DFT results

Within r2SCAN, Y2SnSe [I41/amd] is found to have a shear modulus of 41 GPa and a Young's modulus of 102 GPa.
Within r2SCAN, Sc2Mg2Ni [I4/mmm] is found to have a shear modulus of 32 GPa and a Young's modulus of 82 GPa.
MnFe3Ni6 [P21/m] was studied in r2SCAN, where its shear modulus equals 88 GPa and its Young's modulus equals 228 GPa.
Pb2MnTeO6 [C2/m] was studied in r2SCAN+U, where its shear modulus equals 37 GPa and its Young's modulus equals 102 GPa.
Within r2SCAN, LuFe4B [P6/mmm] is found to have a shear modulus of 93 GPa and a Young's modulus of 235 GPa.
YScS2 [R-3m] was studied in r2SCAN+rVV10, where its shear modulus equals 54 GPa and its Young's modulus equals 139 GPa.
Within r2SCAN, Ca4Os6O19 [I23] is found to have a shear modulus of 50 GPa and a Young's modulus of 133 GPa.
Within r2SCAN+rVV10, CdSc2O4 [Fd-3m] is found to have a shear modulus of 58 GPa and a Young's modulus of 156 GPa.
Within r2SCAN+rVV10, CdIn4Sb4S [Cm] is found to have a shear modulus of 21 GPa and a Young's modulus of 55 GPa.
Within r2SCAN, Cu8AlSi2 [P-3m1] is found to have a shear modulus of 51 GPa and a Young's modulus of 137 GPa.
Within r2SCAN, Pd2CuAl4 [P4/mmm] is found to have a shear modulus of 53 GPa and a Young's modulus of 141 GPa.
Within r2SCAN, Ta4Nb3Pt [P4/mmm] is found to have a shear modulus of 78 GPa and a Young's modulus of 209 GPa.
chalcopyrite CdGeAs2 [I-42d] was studied in r2SCAN, where its shear modulus equals 31 GPa and its Young's modulus equals 80 GPa. Experimentally, CdGeAs2 (I-42d) has a shear modulus of 28 GPa and a Young's modulus of 76.2 GPa.
Ta2Pd9Ag [P4/mmm] was studied in r2SCAN, where its shear modulus equals 84 GPa and its Young's modulus equals 221 GPa.
Within r2SCAN, Th3Pd12Hg [Im-3m] is found to have a shear modulus of 56 GPa and a Young's modulus of 149 GPa.
Ti3AsN [Cmcm] was studied in r2SCAN, where its shear modulus equals 104 GPa and its Young's modulus equals 263 GPa.